r²SCAN + Boltzmann transport predicts that bare CrB-type HfAl(001) with an atomically flat surface (primitive surface cell) (remark: this method missed its lab check on pure metals) has a non-specularity 1 − p of electron scattering (0 if specular) of 0.052, a (ρ_film − ρ_0)·t/2 for a thick film with two identical surfaces, averaged over current directions of 1.17 μΩ cm nm, an excess resistivity × film thickness per surface, thick-film limit, for current flow along [100] of 0.46 μΩ cm nm, an excess resistivity × film thickness per surface, thick-film limit, for current flow along [010] of 1.88 μΩ cm nm, a degree of diffuse electron scattering 1 - p without relaxation (0 when purely specular) of 0.090 and a Δρ·d per surface, thick-film limit, p = 0 of 22.55 μΩ cm nm.
LAK + Boltzmann transport gives face-centred cubic copper (111) with a thin melt-quenched SiOCH cap layer (layer of 62 atoms per nm², mean of 2 samples, 89 Å² surface cell) (remark: the same calculation in r2SCAN missed its lab check; a learned potential made the layer) a non-specularity 1 − p of electron scattering (0 if specular) of 0.985 and a (ρ − ρ_bulk)·d per surface of a thick film of 11.57 μΩ cm nm.
LAK + Boltzmann transport gives fcc Al(111) slab with a clean, flat surface (111 Å² surface cell) (remark: the same calculation in r2SCAN missed its lab check) a non-specularity 1 − p of electron scattering (0 if specular) of 0.478, a (ρ − ρ_bulk)·d per surface of a thick film of 4.62 μΩ cm nm, a degree of diffuse electron scattering 1 - p without relaxation (0 when purely specular) of 0.478 and a Δρ·d per surface, thick-film limit, p = 0 of 9.67 μΩ cm nm.
PBEsol + Boltzmann transport predicts that N-adsorbed CuAl₂(001) (θ phase, Al-terminated, one adatom per supercell) (144 Å² surface cell) (remark: the same calculation in r2SCAN missed its lab check on pure metals) has a non-specularity 1 − p of electron scattering (0 if specular) of 0.341, a (ρ − ρ_bulk)·d per surface of a thick film of 6.47 μΩ cm nm, a diffuse scattering cross-section per defect, σ_diff of 24.3 Å² and a Δ(ρt)/n_d with n_d in nm⁻² (clean surface as reference) of 4.61 μΩ cm nm.
LAK + Boltzmann transport gives C54 TiSi2(001) under a thin melt-quenched SiOCH layer (layer of 53 atoms per nm², mean of 2 samples, 157 Å² surface cell, with a the shortest axis and c the longest) (remark: the same calculation in r2SCAN missed its lab check on pure metals; a learned potential made the layer; the bare face reconstructs in this cell) a non-specularity 1 − p of electron scattering (0 if specular) of 0.788, a (ρ_film − ρ_0)·t/2 for a thick film with two identical surfaces, averaged over current directions of 12.90 μΩ cm nm, an excess resistivity × film thickness per surface, thick-film limit, for current flow along [100] of 14.12 μΩ cm nm and an excess resistivity × film thickness per surface, thick-film limit, for current flow along [010] of 11.66 μΩ cm nm.
LAK + Boltzmann transport predicts that hcp Ru(10-10) roughened by a half-monolayer strip of its own atoms between two straight steps (cut with its top layer 0.78 Å above the next, steps about 12.8 Å apart, 69 Å² surface cell) (remark: the same calculation in r2SCAN missed its lab check) has a non-specularity 1 − p of electron scattering (0 if specular) of 0.560, a (ρ_film − ρ_0)·t/2 for a thick film with two identical surfaces, averaged over current directions of 3.78 μΩ cm nm, a Δρ·d per surface (thick-film limit, current along [1-210], parallel to the steps) of 3.61 μΩ cm nm and a thick-film resistivity increase times thickness per surface for current along [0001], perpendicular to the steps of 3.95 μΩ cm nm.
LAK + Boltzmann transport gives fcc Cu(332) with a flat, clean surface (primitive surface cell) (remark: the same calculation in r2SCAN missed its lab check) a non-specularity 1 − p of electron scattering (0 if specular) of 0.326, a (ρ_film − ρ_0)·t/2 for a thick film with two identical surfaces, averaged over current directions of 3.88 μΩ cm nm, an excess resistivity × film thickness per surface, thick-film limit, for current flow along [1-10] of 1.93 μΩ cm nm, an excess resistivity × film thickness per surface, thick-film limit, for current flow along [11-3] of 5.84 μΩ cm nm, a degree of diffuse electron scattering 1 - p without relaxation (0 when purely specular) of 0.322 and a Δρ·d per surface, thick-film limit, p = 0 of 11.91 μΩ cm nm.
r²SCAN + Boltzmann transport gives NiAl(110) surface (CsCl prototype) with one oxygen adatom per simulation cell (93 Å² surface cell) (remark: this method missed its lab check on pure metals) a non-specularity 1 − p of electron scattering (0 if specular) of 0.504, a (ρ_film − ρ_0)·t/2 for a thick film with two identical surfaces, averaged over current directions of 6.98 μΩ cm nm, an excess resistivity × film thickness per surface, thick-film limit, for current flow along [001] of 5.15 μΩ cm nm, an excess resistivity × film thickness per surface, thick-film limit, for current flow along [1-10] of 8.82 μΩ cm nm, a diffuse scattering cross-section per defect, σ_diff of 27.8 Å² and a Δ(ρt)/n_d with n_d in nm⁻² (clean surface as reference) of 3.85 μΩ cm nm.
PBEsol + Boltzmann transport gives fcc Rh(100) roughened by a half-monolayer strip of its own atoms between two straight steps (steps about 13.4 Å apart, 72 Å² surface cell) (remark: the same calculation in r2SCAN missed its lab check) a non-specularity 1 − p of electron scattering (0 if specular) of 0.609, a (ρ_film − ρ_0)·t/2 for a thick film with two identical surfaces, averaged over current directions of 4.08 μΩ cm nm, a Δρ·d per surface (thick-film limit, current along [011], parallel to the steps) of 3.39 μΩ cm nm and a thick-film resistivity increase times thickness per surface for current along [01-1], perpendicular to the steps of 4.78 μΩ cm nm.
LAK + Boltzmann transport gives RuAl(110) surface (CsCl prototype) with one oxygen adatom per simulation cell (101 Å² surface cell) (remark: the same calculation in r2SCAN missed its lab check on pure metals) a non-specularity 1 − p of electron scattering (0 if specular) of 0.587, a (ρ_film − ρ_0)·t/2 for a thick film with two identical surfaces, averaged over current directions of 6.43 μΩ cm nm, an excess resistivity × film thickness per surface, thick-film limit, for current flow along [001] of 2.06 μΩ cm nm, an excess resistivity × film thickness per surface, thick-film limit, for current flow along [1-10] of 10.81 μΩ cm nm, a diffuse scattering cross-section per defect, σ_diff of 18.0 Å² and a Δ(ρt)/n_d with n_d in nm⁻² (clean surface as reference) of 1.98 μΩ cm nm.
PBEsol + Boltzmann transport gives P-3m1 Pt2Al3(01-12) with one adsorbed H atom per cell (151 Å² surface cell) (remark: the same calculation in r2SCAN missed its lab check on pure metals) a non-specularity 1 − p of electron scattering (0 if specular) of 0.564, a (ρ_film − ρ_0)·t/2 for a thick film with two identical surfaces, averaged over current directions of 16.11 μΩ cm nm, an excess resistivity × film thickness per surface, thick-film limit, for current flow along [2-1-10] of 5.04 μΩ cm nm, an excess resistivity × film thickness per surface, thick-film limit, for current flow along [01-1-1] of 27.50 μΩ cm nm, a diffuse scattering cross-section per defect, σ_diff of 7.3 Å² and a Δ(ρt)/n_d with n_d in nm⁻² (clean surface as reference) of 2.08 μΩ cm nm.
r²SCAN + Boltzmann transport gives Pd/Si-terminated Fe2P-type Pd2Si(0001) under a thin melt-quenched Al2O3 layer (layer of 52 atoms per nm², mean of 2 samples, cut with its top layer 1.75 Å above the next (Pd/Si) layer, termination variant 1, 145 Å² surface cell) (remark: this method missed its lab check on pure metals; a learned potential made the layer) a non-specularity 1 − p of electron scattering (0 if specular) of 0.613 and a (ρ − ρ_bulk)·d per surface of a thick film of 30.59 μΩ cm nm.
PBEsol + Boltzmann transport gives Si-terminated A15 Mo3Si(110) with a flat, clean surface (primitive surface cell) (remark: the same calculation in r2SCAN missed its lab check on pure metals) a non-specularity 1 − p of electron scattering (0 if specular) of 0.321, a (ρ_film − ρ_0)·t/2 for a thick film with two identical surfaces, averaged over current directions of 5.56 μΩ cm nm, an excess resistivity × film thickness per surface, thick-film limit, for current flow along [001] of 2.65 μΩ cm nm, an excess resistivity × film thickness per surface, thick-film limit, for current flow along [1-10] of 8.38 μΩ cm nm, a degree of diffuse electron scattering 1 - p without relaxation (0 when purely specular) of 0.388 and a Δρ·d per surface, thick-film limit, p = 0 of 17.30 μΩ cm nm.
r²SCAN + Boltzmann transport gives CsCl-type IrAl(110) roughened by a two-layer-high mound of about one monolayer of its own atoms (101 Å² surface cell) (remark: this method missed its lab check on pure metals; a wider cell would probably scatter more) a non-specularity 1 − p of electron scattering (0 if specular) of 0.422, a (ρ_film − ρ_0)·t/2 for a thick film with two identical surfaces, averaged over current directions of 18.32 μΩ cm nm, an excess resistivity × film thickness per surface, thick-film limit, for current flow along [001] of 13.00 μΩ cm nm and an excess resistivity × film thickness per surface, thick-film limit, for current flow along [1-10] of 23.46 μΩ cm nm.
PBEsol + Boltzmann transport gives CsCl-type ScAl(110) roughened by a half-monolayer strip of its own atoms between two straight steps (steps about 14.3 Å apart, 96 Å² surface cell) (remark: the same calculation in r2SCAN missed its lab check on pure metals; the bare face reconstructs in a wider cell) a non-specularity 1 − p of electron scattering (0 if specular) of 0.406, a (ρ_film − ρ_0)·t/2 for a thick film with two identical surfaces, averaged over current directions of 15.40 μΩ cm nm, a Δρ·d per surface (thick-film limit, current along [001], parallel to the steps) of 4.69 μΩ cm nm and a thick-film resistivity increase times thickness per surface for current along [1-10], perpendicular to the steps of 26.24 μΩ cm nm.
LAK + Boltzmann transport predicts that fcc Ir(100) roughened by 0.25 monolayer of its own atoms on random lattice sites (mean of 2 samples, 118 Å² surface cell) (remark: the same calculation in r2SCAN missed its lab check) has a non-specularity 1 − p of electron scattering (0 if specular) of 0.712 and a (ρ − ρ_bulk)·d per surface of a thick film of 5.35 μΩ cm nm.
LAK + Boltzmann transport gives C54 TiSi2(001) with one adsorbed S atom per cell (157 Å² surface cell, with a the shortest axis and c the longest) (remark: the same calculation in r2SCAN missed its lab check on pure metals; the bare face reconstructs in this cell) a non-specularity 1 − p of electron scattering (0 if specular) of 0.550, a (ρ_film − ρ_0)·t/2 for a thick film with two identical surfaces, averaged over current directions of 9.00 μΩ cm nm, an excess resistivity × film thickness per surface, thick-film limit, for current flow along [100] of 9.43 μΩ cm nm, an excess resistivity × film thickness per surface, thick-film limit, for current flow along [010] of 8.56 μΩ cm nm, a diffuse scattering cross-section per defect, σ_diff of 44.3 Å² and a Δ(ρt)/n_d with n_d in nm⁻² (clean surface as reference) of 7.25 μΩ cm nm.
PBEsol + Boltzmann transport predicts that CsCl-structured NiAl(110) with a thin Al₂O₃ capping layer made by melt-quenching (layer of 48 atoms per nm², mean of 2 samples, 93 Å² surface cell) (remark: the same calculation in r2SCAN missed its lab check on pure metals; a learned potential made the layer) has a non-specularity 1 − p of electron scattering (0 if specular) of 0.630, a (ρ_film − ρ_0)·t/2 for a thick film with two identical surfaces, averaged over current directions of 8.67 μΩ cm nm, an excess resistivity × film thickness per surface, thick-film limit, for current flow along [001] of 5.69 μΩ cm nm and an excess resistivity × film thickness per surface, thick-film limit, for current flow along [1-10] of 11.67 μΩ cm nm.
PBEsol + Boltzmann transport gives CsCl-type RuAl(110) under a thin melt-quenched SiO2 layer deposited with about 4 extra O atoms per nm² (layer of 43 atoms per nm², mean of 2 samples, 101 Å² surface cell) (remark: the same calculation in r2SCAN missed its lab check on pure metals; a learned potential made the layer) a non-specularity 1 − p of electron scattering (0 if specular) of 0.725, a (ρ_film − ρ_0)·t/2 for a thick film with two identical surfaces, averaged over current directions of 7.88 μΩ cm nm, an excess resistivity × film thickness per surface, thick-film limit, for current flow along [001] of 4.10 μΩ cm nm and an excess resistivity × film thickness per surface, thick-film limit, for current flow along [1-10] of 11.67 μΩ cm nm.
PBEsol + Boltzmann transport predicts that Si-terminated C40 VSi2(10-10) with a flat, clean surface (cut with its top layer 0.64 Å above the next (Si) layer, termination variant 1, primitive surface cell) (remark: the same calculation in r2SCAN missed its lab check on pure metals) has a non-specularity 1 − p of electron scattering (0 if specular) of 0.323, a (ρ_film − ρ_0)·t/2 for a thick film with two identical surfaces, averaged over current directions of 8.73 μΩ cm nm, an excess resistivity × film thickness per surface, thick-film limit, for current flow along [1-210] of 10.02 μΩ cm nm, an excess resistivity × film thickness per surface, thick-film limit, for current flow along [0001] of 7.45 μΩ cm nm, a degree of diffuse electron scattering 1 - p without relaxation (0 when purely specular) of 0.286 and a Δρ·d per surface, thick-film limit, p = 0 of 27.08 μΩ cm nm.
r²SCAN + Boltzmann transport predicts that fluorite AuAl2(110) with 16.3 O atoms per nm², deposited at random and annealed (mean of 2 samples, 153 Å² surface cell) (remark: this method missed its lab check on pure metals; the bare face reconstructs in this cell) has a non-specularity 1 − p of electron scattering (0 if specular) of 0.906, a (ρ_film − ρ_0)·t/2 for a thick film with two identical surfaces, averaged over current directions of 16.08 μΩ cm nm, an excess resistivity × film thickness per surface, thick-film limit, for current flow along [1-10] of 16.35 μΩ cm nm and an excess resistivity × film thickness per surface, thick-film limit, for current flow along [001] of 15.82 μΩ cm nm.
PBEsol + Boltzmann transport gives Ni-terminated fluorite NiSi2(100) with a flat, clean surface (primitive surface cell) (remark: the same calculation in r2SCAN missed its lab check on pure metals) a non-specularity 1 − p of electron scattering (0 if specular) of 0.164, a (ρ − ρ_bulk)·d per surface of a thick film of 3.08 μΩ cm nm, a degree of diffuse electron scattering 1 - p without relaxation (0 when purely specular) of 0.227 and a Δρ·d per surface, thick-film limit, p = 0 of 18.72 μΩ cm nm.
LAK + Boltzmann transport predicts that Si-terminated C54 TiSi2(010) under a thin melt-quenched Al2O3 layer (layer of 49 atoms per nm², mean of 2 samples, cut with its top layer 0.72 Å above the next (Ti) layer, 163 Å² surface cell, with a the shortest axis and c the longest) (remark: the same calculation in r2SCAN missed its lab check on pure metals; a learned potential made the layer; the bare face reconstructs in this cell) has a non-specularity 1 − p of electron scattering (0 if specular) of 0.836, a (ρ_film − ρ_0)·t/2 for a thick film with two identical surfaces, averaged over current directions of 16.19 μΩ cm nm, an excess resistivity × film thickness per surface, thick-film limit, for current flow along [100] of 15.57 μΩ cm nm and an excess resistivity × film thickness per surface, thick-film limit, for current flow along [001] of 16.84 μΩ cm nm.
PBEsol + Boltzmann transport predicts that Ti-terminated L10 TiAl(110) with a flat, clean surface (primitive surface cell) (remark: the same calculation in r2SCAN missed its lab check on pure metals; a lower electronic state was found but not used) has a non-specularity 1 − p of electron scattering (0 if specular) of 0.093, a (ρ_film − ρ_0)·t/2 for a thick film with two identical surfaces, averaged over current directions of 1.50 μΩ cm nm, an excess resistivity × film thickness per surface, thick-film limit, for current flow along [1-10] of 1.91 μΩ cm nm, an excess resistivity × film thickness per surface, thick-film limit, for current flow along [001] of 1.09 μΩ cm nm, a degree of diffuse electron scattering 1 - p without relaxation (0 when purely specular) of 0.102 and a Δρ·d per surface, thick-film limit, p = 0 of 16.17 μΩ cm nm.